β-Si3N4(0001) with 6.0 NH2 and 6.0 NH per nm², N atom (in a molecule with no bond to the surface; bonded to 2 C and Si; accepting an H bond from N; one of 3 alike) of intact adsorbed SiH(NMe2)3, coverage 0.67 per nm² / r2SCAN ΔSCF on r2SCAN+rVV10 geometries (remark: its lab check passed, but had no case like this) / core-level N 1s binding energy (from the vacuum level of the adsorbate-free surface, calibrated to one measured line): 403.19 eV / core-level N 1s binding-energy shift (relative to the substrate's own line): 2.77 eV / initial-state part of the N 1s shift (relative to the substrate's own line): 1.92 eV / final-state (screening) part of the N 1s shift (relative to the substrate's own line): 0.85 eV